Relaxed structures from a DFT study of S on P's site at the perfect screw dislocation in InP (F-43m)

They can include metastable forms and reference structures, such as a clean host or a free molecule. Learned potentials proposed many of the starting structures, and made any amorphous part.

The defect in the dipole's cell (In288P287S, net moment 1 μB), relaxed in r2SCAN:
576
Lattice="22.1075 -20.4519 2.0873 21.4886 20.4519 -2.0897 0 0 16.707" pbc="T T T"
In 31.321 10.644 -1.021
P 14.399 9.722 -0.803
P 28.896 9.848 -0.793
In 14.393 7.167 -0.708
P 26.488 6.43 -0.603
P 21.649 9.805 -0.57
In 16.805 10.591 -0.639
In 24.056 10.679 -0.612
P 16.806 13.147 -0.607
In 26.46 14.112 -0.637
P 19.252 6.374 -0.545
In 21.657 7.249 -0.523
P 24.052 13.236 -0.539
In 19.208 14.023 -0.51
In 19.282 3.822 -0.385
P 19.189 16.577 -0.347
In 21.585 17.463 -0.324
In 42.37 0.416 0.026
P 21.497 20.009 -0.023
In 6.023 0.5 0.107
P 26.754 -3.795 0.405
In 14.699 -3.075 0.41
In 31.326 0.398 0.435
P 5.918 3.039 0.415
In 29.167 -2.92 0.495
In 37.4 3.749 0.458
P 12.347 -4.047 0.738
P 34.99 2.825 0.661
In 8.327 3.851 0.677
P 31.634 -7.205 0.85
In 12.286 -6.564 0.819
P 8.33 6.418 0.78
In 32.558 7.223 0.929
P 10.751 9.78 1.011
P 32.549 9.784 1.03
In 10.748 7.215 1.127
P 9.838 -7.25 1.185
In 34.032 -6.354 1.225
P 30.116 6.481 1.242
In 13.175 10.589 1.244
P 33.995 -3.765 1.308
In 27.688 10.707 1.324
P 13.232 2.889 1.376
In 30.059 3.962 1.415
P 15.618 6.334 1.415
P 27.696 13.268 1.415
P 11.15 -0.614 1.52
In 18.026 7.201 1.528
In 25.275 7.283 1.492
P 18.022 9.757 1.464
P 25.278 9.841 1.465
In 20.428 10.632 1.521
In 15.585 13.995 1.469
P 4.944 -3.782 1.644
In 36.433 -3.038 1.643
In 7.342 -2.875 1.565
P 27.708 2.994 1.633
In 15.63 3.777 1.58
P 22.872 6.405 1.572
P 20.42 13.187 1.576
In 22.824 14.064 1.569
P 20.495 2.964 1.734
In 22.893 3.849 1.726
P 22.794 16.616 1.745
P 36.297 -0.492 2.036
In 13.459 0.381 2.001
In 27.692 0.425 1.985
P 18.198 -0.469 2.107
P 25.318 -0.425 2.065
In 20.589 0.419 2.052
In 38.717 0.383 2.107
In 2.384 0.457 2.083
P 7.239 -0.354 2.171
P 20.805 -17.487 2.407
In 23.206 -16.599 2.413
P 23.098 -3.841 2.387
In 18.282 -3.018 2.381
In 25.5 -2.961 2.443
P 15.883 -3.896 2.524
P 38.646 2.925 2.508
In 4.718 3.878 2.521
P 23.182 -14.044 2.564
In 18.33 -13.261 2.607
In 25.59 -13.174 2.642
In 20.736 -9.826 2.612
P 20.726 -7.269 2.556
In 23.134 -6.394 2.563
P 15.916 -14.137 2.716
P 18.326 -10.701 2.668
P 25.591 -10.613 2.668
P 28.006 -7.175 2.717
In 15.893 -6.451 2.664
P 30.46 -3.746 2.701
In 11.037 -3.019 2.697
In 28 -9.735 2.81
P 9.554 3.124 2.836
In 33.803 3.794 2.846
In 13.486 -9.861 2.887
P 13.488 -7.306 2.922
In 30.429 -6.322 2.898
P 33.784 6.356 2.967
In 9.486 0.589 3.088
In 31.331 10.67 3.157
P 35.287 -7.307 3.29
In 8.627 -6.329 3.318
In 31.23 0.622 3.305
P 11.985 6.345 3.267
P 31.362 3.157 3.423
In 11.99 3.774 3.389
In 28.897 7.3 3.381
P 14.387 9.753 3.376
P 28.907 9.855 3.387
P 8.664 -3.756 3.516
In 32.844 -3.013 3.497
In 14.397 7.192 3.471
In 16.801 10.6 3.538
In 26.458 14.1 3.534
P 19.243 6.355 3.634
P 26.493 6.437 3.572
P 21.647 9.793 3.608
In 24.053 10.669 3.567
P 16.796 13.157 3.569
P 24.051 13.225 3.636
P 37.688 -3.902 3.7
P 16.854 2.918 3.718
In 26.503 3.883 3.716
In 21.649 7.236 3.655
In 19.202 14.03 3.669
In 40.083 -3.021 3.839
In 3.704 -2.948 3.779
P 24.108 3.002 3.83
In 19.263 3.798 3.797
P 19.176 16.585 3.835
In 21.574 17.47 3.86
P 40.012 -0.471 4.129
P 28.985 -0.365 4.087
In 16.894 0.381 4.133
In 24.164 0.455 4.138
P 14.456 -0.489 4.247
P 3.537 -0.414 4.163
P 21.793 -0.447 4.156
In 35.263 0.38 4.25
In 42.399 0.418 4.172
In 5.908 0.457 4.247
P 21.472 20.017 4.17
P 24.425 -17.45 4.482
In 19.568 -16.649 4.517
P 19.494 -3.876 4.479
In 21.891 -2.993 4.456
In 19.52 -6.429 4.642
P 26.738 -3.786 4.58
In 14.634 -3.034 4.586
P 5.943 3.019 4.594
P 19.552 -14.091 4.68
P 26.802 -14.019 4.736
In 21.961 -13.212 4.658
P 21.955 -10.654 4.703
In 24.366 -9.78 4.743
P 17.115 -7.302 4.737
P 24.358 -7.221 4.672
In 29.142 -2.893 4.667
P 32.953 -0.62 4.726
In 37.431 3.778 4.654
In 14.717 -13.276 4.842
In 17.122 -9.857 4.771
In 26.769 -6.346 4.772
In 29.211 -13.168 4.922
P 14.715 -10.724 4.931
P 29.21 -10.613 4.914
P 12.194 -3.778 4.887
P 35.03 2.893 4.856
In 8.326 3.964 4.898
P 31.638 -7.248 5.029
In 12.231 -6.371 4.988
P 8.316 6.496 4.971
In 31.632 -9.807 5.147
In 32.544 7.225 5.102
P 10.753 9.787 5.192
P 32.547 9.788 5.204
In 10.755 7.226 5.302
P 9.833 -7.215 5.366
In 34.086 -6.562 5.391
P 30.117 6.453 5.444
P 34.147 -4.043 5.459
In 13.177 10.583 5.457
In 27.68 10.703 5.5
P 13.215 2.827 5.589
In 30.099 3.899 5.567
P 15.61 6.313 5.59
P 18.019 9.752 5.637
P 25.274 9.832 5.643
P 27.678 13.257 5.595
In 7.366 -2.921 5.716
P 22.871 6.405 5.75
In 18.02 7.192 5.704
In 25.276 7.275 5.672
In 20.427 10.629 5.696
P 20.424 13.187 5.748
In 15.586 13.985 5.661
In 22.831 14.067 5.743
P 4.953 -3.799 5.815
In 36.499 -3.08 5.81
P 27.706 3.04 5.814
In 15.617 3.749 5.769
P 20.497 2.964 5.91
In 22.895 3.851 5.905
P 22.808 16.623 5.915
In 9.462 0.552 6.04
In 27.767 0.496 6.134
P 18.189 -0.482 6.206
P 36.562 -0.541 6.205
P 25.379 -0.401 6.241
In 20.57 0.416 6.197
P 7.122 -0.414 6.299
In 38.896 0.393 6.28
In 2.375 0.456 6.298
In 13.356 0.345 6.435
In 18.267 -3.025 6.541
P 20.802 -17.488 6.577
In 23.202 -16.606 6.583
P 23.108 -3.831 6.573
In 25.508 -2.941 6.628
P 23.182 -14.05 6.738
P 20.731 -7.261 6.741
In 23.139 -6.387 6.745
P 15.87 -3.909 6.657
P 38.685 2.923 6.685
In 4.713 3.876 6.672
In 18.338 -13.248 6.788
In 25.59 -13.177 6.82
P 25.582 -10.621 6.843
In 20.741 -9.819 6.794
In 15.89 -6.463 6.824
P 30.409 -3.806 6.842
P 15.929 -14.115 6.908
P 18.332 -10.69 6.853
P 27.988 -7.208 6.887
In 13.482 -9.861 7.024
In 27.996 -9.766 6.981
P 13.477 -7.305 7.019
P 32.943 -0.618 6.983
P 9.543 2.987 6.967
In 33.74 3.779 7.038
In 30.406 -6.365 7.063
In 11.043 -3.127 7.13
P 33.768 6.348 7.14
In 31.321 10.651 7.336
In 32.842 -3.143 7.426
P 11.97 6.34 7.441
P 35.285 -7.318 7.538
In 8.606 -6.35 7.51
In 11.941 3.775 7.542
In 28.886 7.312 7.544
P 11.151 -0.612 7.612
P 31.331 3.016 7.599
In 14.392 7.166 7.649
P 14.398 9.721 7.558
P 28.895 9.859 7.564
P 8.614 -3.793 7.73
In 16.805 10.589 7.717
In 24.06 10.677 7.745
In 26.462 14.109 7.717
P 19.255 6.374 7.813
P 26.49 6.433 7.755
In 21.661 7.247 7.835
P 21.651 9.803 7.787
P 16.805 13.145 7.751
P 24.053 13.235 7.816
In 19.207 14.022 7.845
P 37.682 -3.915 7.912
In 3.72 -2.936 7.948
P 16.89 2.933 7.902
In 26.507 3.877 7.916
In 40.073 -3.027 8.033
P 24.106 3.002 8.012
In 19.288 3.822 7.976
P 19.188 16.575 8.011
In 21.584 17.462 8.032
In 35.142 0.324 8.176
P 3.624 -0.398 8.342
P 21.757 -0.438 8.327
P 28.887 -0.43 8.259
In 17.102 0.405 8.309
In 24.147 0.452 8.291
P 21.496 20.007 8.336
P 14.771 -0.533 8.401
P 40.001 -0.484 8.376
In 42.38 0.416 8.382
In 6.024 0.5 8.461
In 31.216 0.571 8.475
In 21.876 -2.985 8.629
P 24.417 -17.447 8.66
In 19.592 -16.636 8.699
P 19.474 -3.867 8.652
In 21.969 -13.211 8.834
P 24.358 -7.229 8.85
In 19.507 -6.423 8.819
P 26.74 -3.807 8.754
In 14.701 -3.073 8.765
P 5.917 3.038 8.77
In 37.408 3.744 8.809
P 19.563 -14.084 8.856
P 26.804 -14.019 8.915
P 21.959 -10.655 8.88
In 24.368 -9.784 8.922
P 17.098 -7.291 8.917
In 26.768 -6.36 8.947
In 29.153 -2.938 8.854
In 14.698 -13.259 9.02
In 17.107 -9.851 8.95
P 35.006 2.823 8.992
In 8.326 3.851 9.031
In 29.207 -13.148 9.132
P 14.69 -10.695 9.108
P 29.212 -10.595 9.104
P 12.349 -4.045 9.092
P 8.33 6.417 9.135
P 31.632 -7.229 9.204
In 12.287 -6.562 9.174
In 31.64 -9.793 9.329
In 32.555 7.233 9.275
P 10.75 9.779 9.37
P 32.553 9.795 9.386
P 9.839 -7.244 9.54
In 10.747 7.215 9.483
In 34.038 -6.403 9.568
P 34.02 -3.827 9.627
P 30.117 6.5 9.609
In 13.172 10.595 9.605
P 13.232 2.891 9.732
In 30.127 3.967 9.692
In 27.691 10.707 9.685
P 15.617 6.337 9.773
P 18.021 9.759 9.821
P 25.281 9.84 9.822
P 27.697 13.269 9.772
In 15.578 14.002 9.822
In 7.342 -2.875 9.919
P 11.151 -0.613 9.874
In 15.63 3.779 9.936
P 22.879 6.405 9.931
In 18.026 7.203 9.883
In 25.284 7.282 9.85
In 20.427 10.633 9.875
P 20.418 13.188 9.932
In 22.823 14.064 9.923
P 4.945 -3.784 9.999
In 36.44 -3.041 9.98
P 27.748 3.012 9.985
P 20.506 2.966 10.096
In 22.908 3.849 10.094
P 22.792 16.616 10.102
P 36.27 -0.5 10.342
In 27.7 0.443 10.325
P 25.326 -0.421 10.412
In 13.46 0.383 10.356
In 20.595 0.421 10.42
In 38.696 0.374 10.445
In 2.384 0.457 10.44
P 18.202 -0.467 10.467
P 7.239 -0.354 10.527
P 23.1 -3.839 10.74
In 18.284 -3.016 10.738
P 20.807 -17.488 10.763
In 23.207 -16.6 10.768
In 25.503 -2.957 10.797
P 23.181 -14.046 10.919
P 20.727 -7.268 10.91
In 23.134 -6.392 10.918
P 15.885 -3.893 10.879
P 38.647 2.916 10.862
In 4.718 3.879 10.876
In 18.33 -13.263 10.961
In 25.588 -13.177 10.997
P 18.327 -10.702 11.022
P 25.587 -10.617 11.023
In 20.736 -9.826 10.967
In 15.896 -6.448 11.019
P 30.455 -3.774 11.026
P 15.919 -14.141 11.066
P 27.999 -7.186 11.068
In 11.039 -3.017 11.051
In 13.489 -9.855 11.241
In 27.995 -9.742 11.163
In 30.421 -6.335 11.246
P 9.553 3.126 11.191
In 33.793 3.772 11.181
P 13.491 -7.302 11.277
P 33.788 6.341 11.304
In 9.486 0.591 11.442
In 31.307 0.559 11.367
In 31.333 10.673 11.51
P 11.985 6.348 11.622
P 35.28 -7.302 11.659
In 8.628 -6.327 11.673
P 31.367 3.094 11.742
In 11.989 3.778 11.744
In 28.906 7.298 11.738
P 14.383 9.763 11.737
In 32.849 -2.991 11.754
In 14.394 7.2 11.827
P 28.911 9.855 11.75
P 8.665 -3.755 11.871
P 26.504 6.434 11.932
In 16.797 10.608 11.892
In 24.053 10.67 11.921
P 16.789 13.166 11.925
In 26.458 14.101 11.889
P 19.244 6.356 11.988
In 21.649 7.238 12.008
P 21.647 9.795 11.961
P 24.051 13.226 11.99
In 19.196 14.034 12.023
P 37.675 -3.896 12.055
In 3.703 -2.949 12.133
P 16.855 2.918 12.072
In 26.547 3.877 12.067
In 40.071 -3.02 12.193
P 24.143 3.004 12.195
In 19.263 3.8 12.151
P 19.166 16.59 12.19
In 21.566 17.472 12.213
P 29.057 -0.353 12.376
P 39.991 -0.471 12.477
P 3.536 -0.415 12.518
P 21.819 -0.441 12.517
In 16.894 0.382 12.489
In 42.382 0.417 12.524
In 24.201 0.455 12.503
P 21.463 20.018 12.521
P 14.456 -0.488 12.602
In 35.195 0.312 12.581
In 5.907 0.458 12.602
P 24.425 -17.45 12.838
P 19.501 -3.873 12.834
In 21.9 -2.988 12.812
In 19.567 -16.653 12.873
P 26.756 -3.779 12.926
In 14.635 -3.033 12.94
P 32.889 -0.674 12.876
P 5.944 3.02 12.948
P 19.551 -14.094 13.034
In 21.959 -13.212 13.013
P 24.363 -7.218 13.025
In 19.523 -6.427 12.997
In 29.165 -2.873 12.991
In 37.426 3.763 13.006
P 26.803 -14.018 13.091
P 21.956 -10.653 13.058
In 17.123 -9.858 13.124
In 24.367 -9.777 13.097
P 17.119 -7.302 13.091
In 26.774 -6.338 13.123
In 14.718 -13.282 13.19
P 12.194 -3.776 13.241
P 35.025 2.856 13.184
In 29.211 -13.164 13.277
P 14.717 -10.728 13.283
P 29.211 -10.609 13.268
In 12.232 -6.369 13.342
In 8.326 3.967 13.252
P 8.317 6.5 13.325
P 31.639 -7.237 13.382
In 32.56 7.224 13.431
In 31.632 -9.794 13.502
P 10.752 9.797 13.547
P 32.551 9.784 13.554
P 9.834 -7.213 13.721
In 10.755 7.235 13.657
In 34.08 -6.512 13.754
P 34.111 -3.995 13.803
P 30.142 6.436 13.802
In 13.171 10.607 13.814
P 13.213 2.827 13.942
In 30.139 3.883 13.859
P 15.609 6.314 13.941
In 27.679 10.705 13.854
In 25.274 7.275 14.019
P 18.018 9.755 13.988
P 25.274 9.832 13.997
In 20.426 10.633 14.047
P 27.678 13.258 13.951
In 15.579 13.998 14.017
In 7.366 -2.92 14.07
In 15.614 3.75 14.12
P 22.87 6.405 14.102
In 18.017 7.195 14.055
P 20.423 13.191 14.099
In 22.829 14.07 14.094
P 4.953 -3.798 14.169
In 36.472 -3.066 14.164
P 27.762 3.032 14.185
P 20.501 2.964 14.261
In 22.901 3.851 14.252
P 22.806 16.625 14.266
In 9.461 0.553 14.393
In 20.579 0.416 14.549
In 27.875 0.482 14.462
P 18.196 -0.481 14.558
P 36.519 -0.531 14.571
P 25.455 -0.388 14.597
In 38.858 0.381 14.628
P 7.122 -0.414 14.653
In 2.368 0.456 14.65
In 13.353 0.345 14.788
P 20.799 -17.489 14.933
In 23.2 -16.605 14.938
P 23.125 -3.823 14.927
In 18.269 -3.025 14.894
P 15.873 -3.91 15.01
In 25.531 -2.933 14.975
P 38.675 2.917 15.042
In 4.713 3.879 15.025
P 23.183 -14.049 15.092
In 18.335 -13.252 15.142
In 20.742 -9.817 15.148
P 20.737 -7.259 15.095
In 23.146 -6.381 15.098
In 25.591 -13.172 15.173
P 18.332 -10.693 15.207
P 25.587 -10.615 15.197
P 27.999 -7.193 15.238
In 15.892 -6.463 15.177
P 30.427 -3.767 15.189
P 15.925 -14.126 15.258
In 28.001 -9.752 15.334
P 9.543 2.988 15.32
In 13.485 -9.862 15.374
P 13.478 -7.306 15.372
In 30.415 -6.327 15.411
P 32.952 -0.484 15.448
In 33.836 3.781 15.362
In 11.042 -3.127 15.483
P 33.756 6.337 15.487
In 32.848 -3.015 15.779
P 11.97 6.342 15.792
P 35.274 -7.29 15.901
In 8.606 -6.35 15.864
In 11.941 3.777 15.895
In 28.883 7.3 15.886
P 11.149 -0.612 15.965
S 31.344 3.018 15.999
P 8.614 -3.793 16.084
P 37.665 -3.902 16.269
In 3.719 -2.934 16.3
P 16.887 2.931 16.251
In 26.507 3.877 16.255
In 40.06 -3.023 16.389
P 24.11 2.999 16.358
In 35.113 0.295 16.606
In 24.174 0.448 16.63
P 39.988 -0.479 16.726
P 3.623 -0.396 16.693
P 21.776 -0.436 16.675
P 28.951 -0.394 16.656
In 17.099 0.404 16.657
P 14.768 -0.535 16.751
P 24.417 -17.446 17.014
P 19.479 -3.867 17.005
In 21.882 -2.984 16.979
In 19.582 -16.64 17.053
P 19.561 -14.086 17.21
In 21.968 -13.21 17.187
P 21.962 -10.653 17.233
P 24.366 -7.223 17.203
In 19.508 -6.423 17.172
P 26.806 -14.015 17.268
In 17.105 -9.855 17.303
In 24.371 -9.78 17.275
P 17.098 -7.295 17.27
In 26.777 -6.352 17.299
In 14.699 -13.268 17.371
In 29.209 -13.14 17.486
P 14.685 -10.703 17.46
P 29.216 -10.586 17.457
In 31.642 -9.774 17.682
